First-principles data

With rev-vdW-DF2, we obtain for an ordered monolayer of the phosphonic acid C18H39O3P (R-PO(OH)2 → RPO3* + H2, R = octadecyl) on bare TiN(100) (3.74 molecules per nm², 1 per cell) (remark: not checked against measurements) a ΔE_rxn per molecule (vs uncoated surface + gas, negative if favourable) of -4.12 eV, a ΔE_rxn per unit area (vs uncoated surface + gas, negative if exothermic) of -15.4 eV/nm² and a work function of the surface without the monolayer of 3.20 eV.
With HSE06-D3(BJ)//r2SCAN+rVV10, we obtain for the reaction Zr* + 4 F* + PMe3(g) → ZrF4(PMe3)(g) at the added Zr atom (originally bonded to 6 F) on β-ZrF4(100) plus one ZrF4 formula unit (1.54 nm² surface cell) (remark: not checked against measurements) an overall reaction energy, normalised to the number of atoms removed of 0.72 eV.
With r2SCAN+rVV10, we obtain for H2/α-cristobalite SiO2(101), surface groups: 2.4 OSiMe3 nm⁻² + 2.4 OH nm⁻² (coverage 0.61 × 10¹⁴ cm⁻², molecular state) (remark: one of several forms of this termination) a surface deformation energy of 0.01 eV, an adsorbate strain energy (distortion/interaction analysis) of 0.00 eV, an interaction energy between the distorted adsorbate and distorted surface of -0.11 eV, a non-local dispersion part of the adsorption energy of -0.05 eV, an adsorption-induced change in zero-point energy of 0.07 eV and an ω_max of the adsorbate (harmonic) of 4356 cm^-1.
With LDA on rescaled PBEsol geometries, we obtain for the [010] step on the (100) surface of Ir (Fm-3m, #225) (no reconstruction, monolayer-high) (remark: the same calculation in r2SCAN+rVV10 missed its lab check) an isolated-step energy per unit length (extrapolated from terrace widths of 5.8 to 13.4 Å) of 143.5 meV/Å.